Calculated properties

crystal & symmetry & system & theory & result & experiment \\
\hline
HgPd4 & I4/m, no. 87 & - & r2SCAN & crystal density 13.10 g/cm^3; formation energy ΔE_cp relative to the most competing phases 1 meV per atom; cohesive energy 3.51 eV/atom; DOS(E_F) 1.07 per eV per atom & - \\
InBaGeH & P3m1, no. 156 & - & r2SCAN+rVV10 & crystal density 5.60 g/cm^3; formation energy ΔE_cp relative to the most competing phases 48 meV per atom; cohesive energy 3.36 eV/atom; DOS(E_F) 0.03 per eV per atom & - \\
CdBr & P-3m1, no. 164 & - & r2SCAN+rVV10 & crystal density 5.24 g/cm^3; formation energy ΔE_cp relative to the most competing phases 72 meV per atom; cohesive energy 2.10 eV/atom & - \\
CsPb2F5 & I4/mcm & - & r2SCAN & crystal density 6.47 g/cm^3; formation energy ΔE_cp relative to the most competing phases 42 meV per atom; cohesive energy 3.95 eV/atom & - \\
α-GaAgO2 & R-3m, no. 166 & - & r2SCAN+rVV10 & crystal density 7.35 g/cm^3; formation energy ΔE_cp relative to the most competing phases -67 meV per atom; cohesive energy 4.44 eV/atom & - \\
GaLiSi & F-43m, no. 216 & - & r2SCAN+rVV10 & crystal density 3.49 g/cm^3; formation energy ΔE_cp relative to the most competing phases 12 meV per atom; cohesive energy 3.39 eV/atom & - \\
Ir2ZnSe4 & Fd-3m, no. 227 & - & PBEsol & crystal density 8.92 g/cm^3 & - \\
Be3Te2Br2 & I-42d, no. 122 & - & r2SCAN+rVV10 & crystal density 4.44 g/cm^3; formation energy ΔE_cp relative to the most competing phases 21 meV per atom; cohesive energy 3.53 eV/atom & - \\
Ni2Si & P-62m, no. 189 & nonmagnetic calculation & r2SCAN & crystal density 7.51 g/cm^3; cohesive energy 5.18 eV/atom; DOS(E_F) 0.30 per eV per atom & Ni2Si (orthorhombic, Pnma): density = 7.4 g/cm³ (298 K) \\
full-Heusler GaZrNi2 & - & - & r2SCAN & crystal density 8.30 g/cm^3; cohesive energy 5.00 eV/atom; DOS(E_F) 0.80 per eV per atom & - \\
In4NiK & Cmcm, no. 63 & - & r2SCAN & crystal density 6.40 g/cm^3; formation energy ΔE_cp relative to the most competing phases 93 meV per atom; cohesive energy 2.67 eV/atom; DOS(E_F) 0.42 per eV per atom & - \\
RuThSi & P4/nmm, no. 129 & - & PBE & crystal density 9.73 g/cm^3; cohesive energy 6.67 eV/atom; DOS(E_F) 0.69 per eV per atom & - \\
Al3BC3 & P63/mmc, no. 194 & - & r2SCAN & crystal density 2.67 g/cm^3; formation energy ΔE_cp relative to the most competing phases 6 meV per atom; cohesive energy 5.90 eV/atom & Al3BC3 (phase not stated): density = 2.58 g/cm³ (ceramic) \\
ThTeF2 & P4/nmm, no. 129 & - & r2SCAN+D4 & crystal density 7.25 g/cm^3; formation energy ΔE_cp relative to the most competing phases -21 meV per atom & - \\
Ti2N2Se & P-3m1, no. 164 & nonmagnetic calculation & r2SCAN+rVV10 & crystal density 5.29 g/cm^3; cohesive energy 5.99 eV/atom; DOS(E_F) 0.125 per eV per atom & - \\
Be2MgN2 & P-3m1, no. 164 & - & r2SCAN+rVV10 & crystal density 3.10 g/cm^3; cohesive energy 5.10 eV/atom & - \\